Compound, Theory, Remark, Schottky barrier to the conduction band [eV], Schottky barrier to the valence band [eV]
I-4 Zr3Te(100) on Fd-3m C(100), r2SCAN+rVV10 with HSE06 band edges, this method failed a lab check: a barrier's change between two metals on one substrate, 3.99, 1.32
"TiAlN2(001) [rock salt (100)] contact to LiF(100), coincidence cell 2", r2SCAN+rVV10 with HSE06 band edges, this method failed a lab check: a barrier's change between two metals on one substrate, 3.81, 8.04
NbIr3(100) contact to B4C(010), r2SCAN+rVV10 with HSE06 band edges, this method failed a lab check: a barrier's change between two metals on one substrate, 2.19, 1.60
CoSi on In2AsP(110), r2SCAN with HSE06 band edges, this method failed a lab check: a barrier's change between two contacts on one III–V crystal; this method failed a lab check: a barrier's change between two nitrides or other such compounds on Si or Ge, -0.0494, 0.800
InTe(100) contact to AlN(10-10), r2SCAN+rVV10 with HSE06 band edges, this method failed a lab check: a barrier's change between two metals on one substrate, 2.93, 2.71
"Li(110) contact to AlN(11-20), coincidence cell 2", r2SCAN+rVV10 with HSE06 band edges, this method failed a lab check: a barrier's change between two metals on one substrate, 2.40, 3.24
Ti2O(0001) contact to AlN(10-10), r2SCAN+rVV10 with HSE06 band edges, this method failed a lab check: a barrier's change between two metals on one substrate, 2.33, 3.31
Na(100) contact to MgO(100), r2SCAN+rVV10 with HSE06 band edges, this method failed a lab check: a barrier's change between two metals on one substrate, 2.22, 4.47
NiSi2(111) contact to hexagonal BN(0001), r2SCAN+rVV10 with HSE06 band edges, this method failed a lab check: a barrier's change between two metals on one substrate, 3.17, 2.35
Fe(111) contact to CaF2(111), r2SCAN+rVV10 with HSE06 band edges, this method failed a lab check: a barrier's change between two metals on one substrate, 2.96, 6.53
YSi on ZnS(110), r2SCAN with HSE06 band edges, this method failed a lab check: a barrier's change between two contacts on one III–V crystal; this method failed a lab check: a barrier's change between two nitrides or other such compounds on Si or Ge, 1.22, 2.14
1T'-MoTe2(001) contact to BaMg2Sb2(10-11), r2SCAN+rVV10 with HSE06 band edges, this method failed a lab check: a barrier's change between two metals on one substrate, 1.26, -0.0911